Calculated properties

Ti<sub>2</sub>GeO<sub>6</sub> (C2); r2SCAN; magnetic moment per atom 0.00 Bohr magnetons per atom
Rb<sub>2</sub>PoCl<sub>6</sub> (P4<sub>2</sub>/m); r2SCAN; magnetic moment per atom 0.00 Bohr magnetons per atom
KCo<sub>3</sub>O<sub>6</sub> (potassium cobalt oxide) (C2); r2SCAN+U; magnetic moment per atom 0.00 Bohr magnetons per atom
Bi<sub>2</sub>CoMnO<sub>6</sub> (bismuth cobalt manganese oxide) (C2/c); r2SCAN; magnetic moment per atom 0.00 Bohr magnetons per atom